Calculated properties

compound; system; theory; remark; result
single N2 molecule in an interstitial position in amorphous 1:5 In-Zn oxide; mean over sites beside voids; HSE06 (relaxed in HSE06); "a learned potential made the glass; not checked against measurements; a lower hop is often missed; one hop doesn't show how mobile it is"; lowest single-jump migration energy E_m of N2 (charge 0) 1.55 eV
a-InGaZnO4 with interstitial F; mean over 4 sites with 1 Ga + 1 Zn around the defect's anion; HSE06 hybrid DFT; "a learned potential made the glass; not checked against measurements; a lower hop is often missed; one hop doesn't show how mobile it is"; lowest F hopping barrier, q = -1 0.75 eV
F on O's site in amorphous Ga-Zn oxide (Ga:Zn = 1:5); mean over sites; HSE06 (relaxed in HSE06); "a learned potential made the glass; not checked against measurements; a lower hop is often missed; one hop doesn't show how mobile it is"; lowest F hopping barrier, q = +1 1.37 eV
oxygen vacancy in 1:4:1 amorphous In-Ga-Zn oxide (In:Ga:Zn cation ratio); mean over 3 sites with 1 In + 1 Ga + 1 Zn around the O site; HSE06 hybrid DFT; "a learned potential made the glass; not checked against measurements"; lowest single-step vacancy migration energy, charge state +2 0.44 eV
two H at a single O vacancy site in amorphous In Ga oxide with In and Ga in the atomic ratio 1:1; mean over sites; HSE06 (relaxed in HSE06); "a learned potential made the glass; not checked against measurements"; minimum single-hop migration barrier of H among metal sites, q = 0 1.06 eV